First-principles data

dipalladium silicide in P$\bar{6}$2m, Ti dissolved, chemical-potential range limited by precipitation of the pure elements or by vacancies forming spontaneously, without other compounds as competing phases | optB86b-vdW on r²SCAN geometries (remark: not checked against measurements) | Q$_{int}$ (equilibrium, Pd-rich, from the most stable site) 4.06 eV | Q$_{int}$ (equilibrium, Si-rich, from the most stable site) 3.45 eV
wurtzite AlN with Ga on 12.5% of the cation sites and Lu on 12.5% of the cation sites, stress-free, one quasi-random Al36Ga6Lu6N48 cell | r²SCAN+rVV10 | mean Lu bond length 2.134 Å
Nb diffusion along the Σ3(111)[1$\bar{1}$0] symmetric tilt GB in bcc Mo | GGA-PBEsol (remark: the same calculation in r2SCAN missed its lab check) | migration energy of the Nb–vacancy pair on Mo sites along [1$\bar{1}$0] 1.36 eV | migration energy of the Nb–vacancy pair on Mo sites along [11$\bar{2}$] 1.36 eV | migration energy of the Nb interstitial or interstitialcy along [1$\bar{1}$0] 2.04 eV | migration energy of the Nb interstitial or interstitialcy along [11$\bar{2}$] 2.04 eV
wurtzite ZnO in P63mc, Na on Zn's site next to S on O's site, charge +3, C1 but nearly Cs symmetry, local vibrational mode: the 2nd highest of 6 found about its light atoms, an asymmetric O-S-O stretch | PBEsol at r²SCAN's lattice (remark: its lab check passed, but had no case like this; further local modes may be missing) | harmonic wavenumber ν̃ 722 cm-1
Zn(C$_{2}$H$_{5}$)$_{2}$/Rh(111) with 1.9 acac nm⁻² preadsorbed, 1.57 nm² cell, acac: acetylacetonate | rev-vdW-DF2 (remark: an adsorbed state may be short-lived; only a state on top of the layer, and a chemisorbed one may have been missed; it may split as it lands) | max. Zn-C bond length (adsorbate) 1.96 Å | length of the longest C-C bond within the adsorbed species 1.54 Å
bare bixbyite Sc2O3(111), reaction Sc* + 3 CF3COOH(g) → Sc vacancy holding 3 H + Sc(CF3COO)3(g) at a top Sc atom (originally bonded to 5 O), 1.67 nm² cell | HSE06-D3(BJ)//r²SCAN+rVV10 (remark: r2SCAN+rVV10 missed its lab check on which materials etch) | overall reaction energy per removed atom -0.32 eV
hexagonal lanthanum sesquioxide in P$\bar{3}$m1, O vacancy next to Y substituting for La (V$_\text{O}$–Y$_\text{La}$), defect charge -2, at the O position coordinated by 6 lanthanum atoms at 2.73 Å | r²SCAN (remark: such values missed their lab check) | initial-state O 1s core-level binding-energy shift relative to the perfect crystal (single atom 2.3 Å from the defect center, lower value of the 2 inequivalent sites at that distance) -0.24 eV | initial-state chemical shift of the oxygen 1s binding energy, referenced to the perfect lattice, for the atom with the higher value of 2 distinct kinds lying 2.3 Å from the centre of the defect -0.17 eV | O 1s initial-state CLS (binding-energy scale, perfect-crystal reference) of one atom at a distance of 2.9 Å from the defect centre -0.11 eV | O 1s ΔBE (initial state, defective minus perfect crystal, 3-atom average at 3.3 Å from the defect center) -0.23 eV | O 1s initial-state CLS (binding-energy scale, perfect-crystal reference) of one atom at a distance of 3.6 Å from the defect centre -0.20 eV | O 1s initial-state CLS (binding-energy scale, perfect-crystal reference) of one atom at a distance of 3.7 Å from the defect centre -0.16 eV
monoclinic zirconium(IV) oxide, F interstitial defect next to Y substituting for Zr (F$_\text{i}$–Y$_\text{Zr}$), charge -2, atom: O with 2 Zr at 2.01 to 2.11 Å, 1 Y at 2.27 Å, 1 F at 2.35 Å and 1 O at 2.44 Å, 2.3 Å from the defect | r²SCAN | net Bader charge on O in the ground state -1.29 e | defect-induced change in the Bader charge on oxygen 0.01 e